According to r2SCAN with HSE06's shift, Ge–Sb–Te–Se glass (21 at.% Ge, 25 at.% Sb, 25 at.% Te and 29 at.% Se) (remark: a learned potential made the glass) has a n at 1550 nm of 4.243. At the r2SCAN with HSE06's shift level, Sn–Ge–As–Te glass (15 at.% Sn, 20 at.% Ge, 30 at.% As and 35 at.% Te) (remark: a learned potential made the glass) shows a n at 1550 nm of 4.729. According to r2SCAN with HSE06's shift, SiTeSe glass (atomic ratio Si:Te:Se = 25:50:25) (remark: a learned potential made the glass) has a n at 1550 nm of 2.965. According to r2SCAN with HSE06's shift, amorphous Ge50Sb10Sn5Te35 (remark: a learned potential made the glass) has a n at 1550 nm of 5.135.